Simulation summary

Compound, System, Theory, Remark, Result
NH₂* + O* -> NH* + OH* on Si/Ti-terminated Ti₅Si₃ (0001), -, harmonic transition-state theory on RPBE//rev-vdW-DF2, the program warned about an electronic state; a much lower path may exist, "log10 of the backward rate constant in s⁻¹ (300 °C, per site at unit coverages) -3.5"
dissociation of adsorbed SiH₃N(CH₃)₂ into adsorbed SiH₂N(CH₃)₂ and H on the Si-terminated (111) surface of C54-phase TiSi₂ with 8.8 preadsorbed Si atoms per nm², surface cell area 1.36 nm², harmonic transition-state theory on RPBE//rev-vdW-DF2, -, "log10 of the backward rate constant in s⁻¹ (300 °C, per site at unit coverages) -0.3; log10 of the reaction probability per collision from the gas (300 °C) -13.8"
"Si₂H₆* → SiH₃SiH₂* + H* step on Ni/Si-terminated NiSi(111) carrying 1.9 preadsorbed N,N'-dimethylacetamidinate (Me-amd) ligands per nm²", "1.54 nm² cell, Me-amd: N,N'-dimethylacetamidinate", harmonic transition-state theory on RPBE//rev-vdW-DF2, "the layer rearranges into a higher form than its reference, and a lower one may exist; the search may have missed a lower arrangement of the layer; getting through the layer probably has a higher barrier", "log10 of the backward rate constant in s⁻¹ (300 °C, per site at unit coverages) -5.5; log10 of the reaction probability per collision from the gas (300 °C, if the layer doesn't block it) -12.4"
"Si₂H₆* → SiH₃SiH₂* + H* step on Co/Si-terminated CoSi(100) carrying 3.2 preadsorbed N,N'-dimethylacetamidinate (Me-amd) ligands per nm²", "1.56 nm² cell, Me-amd: N,N'-dimethylacetamidinate", harmonic transition-state theory on rev-vdW-DF2, this method missed its lab check on clean surfaces' barriers; the layer rearranges into a lower form than its reference; the layer has a lower arrangement that the search missed, "log10 of the backward rate constant in s⁻¹ (300 °C, per site at unit coverages) 12.1"
reaction SiH3CH3* → CH3* + SiH3* on Si-terminated PtSi(011) (axes b < a < c) precovered with 17.7 Pt per nm², surface cell area 1.58 nm², harmonic transition-state theory on r2SCAN+rVV10//rev-vdW-DF2, "the same calculation in rev-vdW-DF2 missed its lab check on clean surfaces' barriers; a bond is so stretched that an adsorbate may be little more than its pieces; only an estimate, as no saddle converged", "log10 of the backward rate constant in s⁻¹ (300 °C, per site at unit coverages) -5.0"
"H-loss step SiH₂Cl* → SiHCl* + H* on the ScSi(010) slab (Sc/Si-terminated, bulk cell edges c < a < b)", -, harmonic transition-state theory on RPBE//rev-vdW-DF2, "a pose with a barely broken bond is lower; the barrier may be far too high, as the top wasn't joined to the reactant; no saddle, as the path falls straight to the products", "log10 of the backward rate constant in s⁻¹ (300 °C, per site at unit coverages) 5.9"
the reaction Ru(cymene)(chd)* → Ru(chd)* + cymene* on Ru(10-11), "chd: 1,3-cyclohexadiene, cymene: p-cymene", harmonic transition-state theory on r2SCAN+rVV10//rev-vdW-DF2, "the same calculation in rev-vdW-DF2 missed its lab check on barriers; an adsorbate's ring lies on the surface, and has nearly left its metal; the program warned about an electronic state; the path may rise further; only an estimate, as no saddle converged", "log10 of the backward rate constant in s⁻¹ (300 °C, per site at unit coverages) -31.5"
"dissociation of adsorbed SiH₃Cl into adsorbed SiH₂Cl and H on the I-covered, Si-terminated TaSi₂(101̄2) surface (6.5 I nm⁻²)", surface cell area 1.53 nm², harmonic transition-state theory on RPBE//rev-vdW-DF2, "the surface itself rearranges; an adsorbed state may be short-lived; the barrier may be far too high, as the path may not begin at the reactant's lowest pose; the layer rearranges into a higher form than its reference, and a lower one may exist; the search may have missed a lower arrangement of the layer; getting through the layer probably has a higher barrier", "log10 of the backward rate constant in s⁻¹ (300 °C, per site at unit coverages) 12.7"
step AlH(CH₃)₂* + CuCl* → AlH(CH₃)₂Cl* + Cu* on θ-CuAl₂(101) terminated by Al/Cu, -, harmonic transition-state theory on r2SCAN+rVV10//rev-vdW-DF2, the same calculation in rev-vdW-DF2 missed its lab check on barriers; a bond is so stretched that an adsorbate may be little more than its pieces; further bonds break past the saddle, "log10 of the backward rate constant in s⁻¹ (300 °C, per site at unit coverages) 8.1"
"hydrogen abstraction from N₂H₄* by acac*, yielding NH₂NH* and Hacac*, on Rh(100)", "Hacac: acetylacetone (enol), acac: acetylacetonate", harmonic transition-state theory on rev-vdW-DF2, this method missed its lab check on barriers, "log10 of the backward rate constant in s⁻¹ (300 °C, per site at unit coverages) 6.5"
"elementary step NiCl₂* → NiCl* + Cl* on NiAl(110) (Al/Ni termination, CH₃CH(CH₂)CH₃ precoverage 3.2 nm⁻²)", surface cell area 0.94 nm², harmonic transition-state theory on r2SCAN+rVV10//rev-vdW-DF2, the same calculation in rev-vdW-DF2 missed its lab check on clean surfaces' barriers, "log10 of the backward rate constant in s⁻¹ (300 °C, per site at unit coverages) 6.8"
reaction Si3H8* → SiH3SiH2* + SiH3* on Ru/Si-terminated CsCl-type RuSi(110) precovered with 7.2 Cl per nm², surface cell area 0.97 nm², harmonic transition-state theory on r2SCAN+rVV10//rev-vdW-DF2, "the same calculation in rev-vdW-DF2 missed its lab check on clean surfaces' barriers; the surface itself rearranges; an adsorbate has partly split; the layer rearranges into a higher form than its reference, and a lower one may exist; only an estimate, as no saddle converged", "log10 of the backward rate constant in s⁻¹ (300 °C, per site at unit coverages) 7.2"
MoCl* → Mo* + Cl* on Si-terminated Mo₃Si(110) with 5.9 Si/nm² preadsorbed, surface cell area 1.35 nm², harmonic transition-state theory on optB88-vdW//rev-vdW-DF2, "the same calculation in rev-vdW-DF2 missed its lab check on clean surfaces' barriers; the surface itself rearranges; the products may have a lower form, or attract", "log10 of the backward rate constant in s⁻¹ (300 °C, per site at unit coverages) 12.9"
reaction AlH2(EtCp)* → AlH(EtCp)* + H* on Al-terminated Ni2Al3(10-11), -, harmonic transition-state theory on RPBE//rev-vdW-DF2, -, "log10 of the backward rate constant in s⁻¹ (300 °C, per site at unit coverages) 4.2; log10 of the reaction probability per collision from the gas (300 °C) -0.4"
surface reaction CH₃OH_ads → CH₂OH_ads + H_ads on Ir(211) with 9.1 × 10¹⁴ cm⁻² of preadsorbed CO, surface cell area 1.09 nm², harmonic transition-state theory on rev-vdW-DF2, "this method missed its lab check on clean surfaces' barriers; the layer rearranges into a higher form than its reference, and a lower one may exist", "log10 of the backward rate constant in s⁻¹ (300 °C, per site at unit coverages) 7.9"
SiH₂Cl–H bond-breaking step SiH₃Cl* → SiH₂Cl* + H* on Ni-terminated δ-Ni₂Si(100) (b < a < c) with 13.4 Si nm⁻² preadsorbed, surface cell area 1.05 nm², harmonic transition-state theory on RPBE//rev-vdW-DF2, the surface itself rearranges, "log10 of the backward rate constant in s⁻¹ (300 °C, per site at unit coverages) -3.8; log10 of the reaction probability per collision from the gas (300 °C) -10.4"
reaction HI* → H* + I* on Si-terminated MnP-type RhSi(011) (axes b < a < c) precovered with 8.8 I per nm², surface cell area 1.58 nm², harmonic transition-state theory on RPBE//rev-vdW-DF2, "the layer rearranges into a higher form than its reference, and a lower one may exist; the barrier may be too high, as the path starts above the reactants' lowest state; the barrier may be too low, as DFT didn't follow the whole path", "log10 of the backward rate constant in s⁻¹ (300 °C, per site at unit coverages) 8.0"
reaction MoCp2* → Mo(cyclo[CCHCHCHCH])(Cp)* + H* on Si-terminated tetragonal MoSi2(112), -, harmonic transition-state theory on optB88-vdW//rev-vdW-DF2, "the same calculation in rev-vdW-DF2 missed its lab check on barriers; an adsorbate's ring lies on the surface, and has nearly left its metal; the barrier may be too low, as DFT didn't follow the whole path", "log10 of the backward rate constant in s⁻¹ (300 °C, per site at unit coverages) -6.4"
reaction IrCp(CO)2* → Ir(cyclo[CCHCHCHCH])(CO)2* + H* on Si-terminated IrSi(011) (axes b < a < c), -, harmonic transition-state theory on rev-vdW-DF2, "this method missed its lab check on barriers; an adsorbate's ring lies on the surface, and has nearly left its metal", "log10 of the backward rate constant in s⁻¹ (300 °C, per site at unit coverages) 1.3"
reaction Mo(NH3)Cp2* → MoCp2* + NH3* on Mo/N-terminated β-Mo2N(001), -, harmonic transition-state theory on optB88-vdW//rev-vdW-DF2, "the same calculation in rev-vdW-DF2 missed its lab check on barriers; an adsorbate's ring lies on the surface, and has nearly left its metal; the program warned about an electronic state; the barrier may be far too high, as the path may not begin at the reactant's lowest pose", "log10 of the backward rate constant in s⁻¹ (300 °C, per site at unit coverages) 1.1"
"dissociation of adsorbed NiCl₂ into adsorbed NiCl and Cl on the H-covered, Si-terminated NiSi₂(111) surface (7.8 H nm⁻²)", surface cell area 1.15 nm², harmonic transition-state theory on rev-vdW-DF2, "this method missed its lab check on clean surfaces' barriers; an adsorbed state may be short-lived; the layer rearranges into a higher form than its reference, and a lower one may exist", "log10 of the backward rate constant in s⁻¹ (300 °C, per site at unit coverages) 5.6"
the reaction Si2H6* → 2 SiH3* on Mo(321) precovered with 6.3 Br per nm², 1.11 nm² cell, harmonic transition-state theory on RPBE//rev-vdW-DF2, "the layer rearranges into a higher form than its reference, and a lower one may exist; the barrier may be far too high, as the path may not begin at the reactant's lowest pose; only an estimate, as no saddle converged", "log10 of the backward rate constant in s⁻¹ (300 °C, per site at unit coverages) -8.4"
the reaction Co(iPr-dad)2* → Co(iPr-dad)* + iPr-dad* on Co/Si-terminated CoSi2(110), "iPr-dad: 1,4-diisopropyl-1,4-diazabutadiene", harmonic transition-state theory on RPBE//rev-vdW-DF2, -, "log10 of the backward rate constant in s⁻¹ (300 °C, per site at unit coverages) -23.3; log10 of the reaction probability per collision from the gas (300 °C) -27.0"
decomposition of AlH(CH₃)₂* to Al(CH₃)₂* + H* over Al/Sc-terminated Al₃Sc(111) in the presence of preadsorbed atomic iodine (5.2 atoms/nm²), surface cell area 1.16 nm², harmonic transition-state theory on rev-vdW-DF2, "this method missed its lab check on clean surfaces' barriers; the layer rearranges into a higher form than its reference, and a lower one may exist", "log10 of the backward rate constant in s⁻¹ (300 °C, per site at unit coverages) 9.9"